Crystal	Symmetry	Theory	Result	experimental value
VMo$_2$P	I$\bar{4}$2m	r2SCAN	crystal density 8.18 g/cm3; energy above the convex hull of competing phases 20 meV/atom; E$_{coh}$ 5.32 eV per atom; DOS at E$_F$ 0.55 per eV per atom	-
BeIn$_2$Se$_4$	I$\bar{4}$2m	r2SCAN	crystal density 5.03 g/cm3; energy above the convex hull of competing phases -5 meV/atom; E$_{coh}$ 3.44 eV per atom	-
CuZnP	F-43m	r2SCAN	crystal density 5.96 g/cm3; energy above the convex hull of competing phases 71 meV/atom; E$_{coh}$ 3.06 eV per atom	-
1T-silicon ditelluride	P$\bar{3}$m1	r2SCAN+D4	crystal density 5.58 g/cm3; energy above the convex hull of competing phases 131 meV/atom; DOS at E$_F$ 0.49 per eV per atom	SiTe2 (phase not stated): density 4.39 g/cm³
OsOBr$_2$	Immm	optB86b-vdW	crystal density 7.27 g/cm3; energy above the convex hull of competing phases -21 meV/atom; DOS at E$_F$ 0.09 per eV per atom	-
RePdP$_6$	C2/m	r2SCAN	crystal density 5.89 g/cm3; energy above the convex hull of competing phases 139 meV/atom; E$_{coh}$ 4.29 eV per atom; DOS at E$_F$ 0.49 per eV per atom	-
ditellurium chloride	C2/m	r2SCAN+D4	crystal density 4.97 g/cm3; energy above the convex hull of competing phases 39 meV/atom	Te2Cl (Pnma): density 5.08 g/cm³ (single crystal, X-ray density, X-ray diffraction)
LiBiS$_2$	R$\bar{3}$m	r2SCAN	crystal density 5.40 g/cm3; energy above the convex hull of competing phases -5 meV/atom; E$_{coh}$ 3.29 eV per atom	-
manganic chloride	R$\bar{3}$c	r2SCAN+rVV10	crystal density 3.17 g/cm3; energy above the convex hull of competing phases 71 meV/atom; E$_{coh}$ 3.19 eV per atom	-
SrAl$_2$Te$_4$	I422	r2SCAN	crystal density 4.57 g/cm3; energy above the convex hull of competing phases 13 meV/atom; E$_{coh}$ 3.58 eV per atom	-
KZnP	P6$_3$/mmc	r2SCAN	crystal density 3.10 g/cm3	-
BiInSe3	R3m	r2SCAN	crystal density 6.57 g/cm3; energy above the convex hull of competing phases 14 meV/atom; E$_{coh}$ 3.00 eV per atom	-